Simulation summary

* orthorhombic PdNi2AgSn2 (#65), biaxially strained by +0.8% in the (100) plane: PET-OMat-S (machine-learned potential) lowest optical-branch frequency at the BZ center (negative for an imaginary mode) 26.58 1/cm